When ZrMoWO8 (space group Cc) is calculated with DFT (r2SCAN), the median energy of the optical transitions is 7.251 eV and the energy of mixing from ZrMo2O8 and ZrW2O8 in the C2/c structure is 1.184 meV/atom.
We ran LAK on LiHfRhPb (space group F-43m) and found that its median energy of the optical transitions is 3.180 eV.